{"formula": "KScAlTaO6", "sg": "P4mm, no. 99", "xc": "PBE", "computed smallest direct gap [eV]": 2.487}
{"formula": "HfTi3O8", "sg": "Cm, no. 8", "case": "(100) biaxial strain, ε∥ = -1.5%, ε⊥ = 0", "xc": "GFN1-xTB (tight binding)", "computed smallest direct gap [eV]": 2.027}
{"formula": "Cs2O6IBr", "sg": "Cm, no. 8", "case": "-3% (001) biaxial strain", "xc": "GW (G₀W₀@PBE)", "computed smallest direct gap [eV]": 4.854}
{"formula": "alpha-LiMgP", "case": "uniaxial [110] strain of +1%, laterally clamped", "xc": "GW (G₀W₀@PBE)", "computed smallest direct gap [eV]": 3.386}
{"formula": "WMoO6", "sg": "I4/mmm, no. 139", "case": "at p = 5 GPa", "xc": "GLLB-SC", "computed smallest direct gap [eV]": 1.621}
{"formula": "GeSi2N4", "sg": "R3m, no. 160", "case": "at p = 4 GPa", "xc": "HSE06@PBE", "computed smallest direct gap [eV]": 4.041}
{"formula": "ZrSn3O8", "sg": "P-4m2, no. 115", "xc": "PBE", "remark": "doubtful", "computed smallest direct gap [eV]": 2.185}
{"formula": "In2AlSb3", "sg": "P3m1, no. 156", "xc": "WC", "computed smallest direct gap [eV]": 0.149}